Simulation summary

| crystal | symmetry | case | method | result |
|---|---|---|---|---|
| CuC2NH2Br | - | 2D form | hybrid DFT (HSE06) | ionization potential (IP) 5.21 eV |
| Ru5Si4Ti | P4/mmm | - | MACE-MPA-0 (machine-learned potential) | lowest optical phonon frequency at Γ (imaginary shown as negative) 66.84 cm-1 |
| thortveitite-type scandium pyrogermanate | - | substitutional rhodium on the scandium site (RhSc), substituted fraction x = 1/6 | hybrid DFT (HSE06) | lattice parameter a 6.510 angstrom; unit-cell edge length b 8.680 angstrom; cell parameter along the c axis 4.900 angstrom; average distance from the impurity site to the 6 nearest atoms 2.050 angstrom; per-atom volume change ΔV/V_0 -1.279 % |
| HfNZr2 (100) | Cmc21 | 8.0 Å thick film | hybrid DFT (HSE06) | calculated band gap 0.00 eV |
| MgPPt5 | P4/mmm | substitutional selenium on the phosphorus site (SeP), substituted fraction x = 1/4 | TASK | D(E) averaged from about 0.4 eV below to about 0.4 eV above E_F 0.330 states/eV per atom |
| Al4Cu2Fe | R-3m | - | DFT (r2SCAN) | atomic volume 13.5 Å³/atom |
| AsCd2P3Si2 | C2 | - | hybrid DFT (HSE06) | lattice parameter a 12.01 angstrom; unit-cell edge length b 5.729 angstrom; cell parameter along the c axis 5.769 angstrom; conventional-cell β 118.1 ° |
| orthorhombic AIS (100) | - | 7.0 Å thick film | DFT-PBEsol | electron affinity 4.67 eV |